Ni1 Si1 in Pnma, unsupported (010) film with a thickness of 0.67 nm, made, 4 atomic planes, ordered array of 3.5 N adatoms per nm² on the upper surface by r2SCAN (remark: not checked against measurements) -> E_ads per N atom (vs. ½ N2, negative = exothermic, ZPE excluded) -1.18 eV
InGaZnO4 with an amorphous structure, O atom (neighbours Ga at 1.95 Å (which has 5 O), Zn at 2.06 Å (4 O), In at 2.12 Å (5 O), In at 2.29 Å (5 O); 1.58 Å from the defect) at an O vacancy (charge +2; the missing O was bonded to 1 In, 1 Ga and 2 Zn; nearest metals Ga at 2.0 Å, Zn at 2.1 Å, Zn at 2.2 Å, In at 2.4 Å and Ga at 3.5 Å), spectrum broadened by 1 eV, photon energies calibrated using the experimental ZnO peak by r2SCAN with a full core hole (remark: such values missed their lab check; a learned potential made the glass) -> E_onset (O K-edge, σ = 0.25 Mb) 531.94 eV, centre of gravity of the oxygen K-edge X-ray absorption spectrum over 528–548 eV 538.57 eV, energy position of peak 1 of 5 in the O K-edge X-ray absorption near-edge structure 533.4 eV, O K-edge photoabsorption peak location (no. 2 of 5) 536.1 eV, oxygen K-edge NEXAFS peak position (3rd peak out of 5) 538.7 eV, O K-edge XAS peak position (4th of 5 peaks) 541.7 eV
the gas-phase dissociation IrCp(CO)(OH2)⁻ (in loosely held pieces) → Ir(CO)(OH2) + Cp⁻ by ωB97M-V//ωB97X-D3(BJ) (remark: not checked against measurements) -> 0 K dissociation energy 2.28 eV
(01-12) surface of α-AlF3 at its hexacoordinate site, ligand transfer F* + Si(CH3)4 → CH3* + SiF(CH3)3, which hands CH3 to a top Al atom (originally bonded to 6 F), periodic surface cell, 1.92 nm² in area by r2SCAN+rVV10 (remark: not checked against measurements; the product has a lower form) -> reaction energy ΔE = E(separated products) − E(separated reactants) 1.72 eV, E_des of the gaseous product 1.56 eV
4-atom Ti cluster on the Ir(111) surface, without surface reaction by PBEsol (remark: the same calculation in r2SCAN+rVV10 missed its lab check) -> energy of the heaped or upright form less the flat-lying form 3.27 eV
amorphous In-Ga-Zn oxide (In:Ga:Zn = 3:1:2), In atom (bonded to 6 O; 3.27 Å from the defect) at interstitial H (charge -1; as H on metal; nearest metals In at 1.7 Å, In at 3.1 Å, In at 3.3 Å, Ga at 3.6 Å and Zn at 3.7 Å) by LAK on r2SCAN geometries (remark: such values missed their lab check, which had only other elements; a learned potential made the glass; usually not the lowest form at this charge) -> quadrupole coupling constant C_Q of ¹¹⁵In 255 MHz
substitutional hydrogen on an oxygen site (H_O) in amorphous In2O3 by DD-PBE0 (remark: a learned potential made the glass; not checked against measurements; only 7 of 21 sites gave a value; leaves out levels buried in the valence band; some of its traps are shallow in r2SCAN, and may ionise in a larger cell) -> standard deviation among sites of the filled Kohn-Sham defect level, charge state -1 0.34 eV
amorphous SiO2 with 4.1 OH per nm², reaction O-H* + SiH2I2 → O-SiHI2* + H2 (first ligand exchange), 1.45 nm² cell by HSE06-D3(BJ)//r2SCAN+rVV10 with a CCSD(T) cluster correction (remark: r2SCAN+rVV10 missed its lab check on barriers; a lower path may exist; one patch of a glass that a learned potential made) -> activation energy from the adsorbed state 1.67 eV, saddle-point energy relative to the reactant asymptote 0.77 eV, backward activation energy from the adsorbed product complex 2.18 eV, overall activation energy (maximum energy increase from any state to any later state, including desorption) 1.67 eV